Computed values

We ran GGA-PBE on Ag2GaAlO4 (space group P-6m2) and found that its atomic volume is 11.9 Å3/atom.

When orthorhombic Fe₆Co₅Ni (space group Cmmm, #65) ((001) plane strained biaxially by +1%) is calculated with EAM (force field), the atomic volume is 11.4 Å3/atom.

When cubic Ga₂PAs (space group F4̄3m, #216) is calculated with PET-OMat-S (machine-learned potential), the atomic volume is 22.3 Å3/atom.

When tetragonal GeSb₂Se₄ (space group I4̄m2, #119) is calculated with PET-OMAD-S (machine-learned potential), the atomic volume is 25.3 Å3/atom.